Q: What does PBE+U give for RbCoO2 (Pca21)?
A: The total magnetic moment per atom is 0.00 μB/atom.

Q: What does DFT-r2SCAN give for NaTa3O8 (I-4)?
A: The total magnetic moment per atom is 0.00 μB/atom.

Q: What does DFT-r2SCAN give for BaFe3InO7 (No. 149)?
A: The total magnetic moment per atom is 0.00 μB/atom.

Q: What does DFT-r2SCAN give for NdPd2Au (No. 123) (remark: 4f moments left out)?
A: The total magnetic moment per atom is 0.00 μB/atom.

Q: What does DFT-PBE give for Au2CrO4 (I41/a)?
A: The total magnetic moment per atom is 0.00 μB/atom.

Q: What does r²SCAN+U give for MnMo2O4 (No. 141)?
A: The total magnetic moment per atom is 0.00 μB/atom.

Q: What does DFT-r2SCAN give for VReFe2 (No. 216)?
A: The total magnetic moment per atom is 1.19 μB/atom.

Task: estimate the r²SCAN+U result for MnFeF5 (No. 150).
Answer: total magnetic moment per atom 0.00 μB/atom

Task: estimate the r²SCAN+rVV10 result for IOF (No. 19).
Answer: total magnetic moment per atom 0.00 μB/atom

Q: What does DFT-PBE give for TiCrSi (P4/nmm)?
A: The total magnetic moment per atom is 0.00 μB/atom.

Q: What does r²SCAN+rVV10 give for SrB2O4 (No. 5)?
A: The total magnetic moment per atom is 0.00 μB/atom.

Q: What does DFT-r2SCAN give for TaV3Ru2B4 (No. 38)?
A: The total magnetic moment per atom is 0.19 μB/atom.

Q: What does r²SCAN+U give for Ca2CuCoO4 (No. 123)?
A: The total magnetic moment per atom is 0.00 μB/atom.

Task: estimate the DFT-PBE result for La4Ge3 (No. 220).
Answer: total magnetic moment per atom 0.00 μB/atom

Q: What does r²SCAN+rVV10 give for MgZnTeSe (R3m)?
A: The total magnetic moment per atom is 0.00 μB/atom.

Task: estimate the r²SCAN+rVV10 result for Y(OH)3·H2O (No. 31).
Answer: total magnetic moment per atom 0.00 μB/atom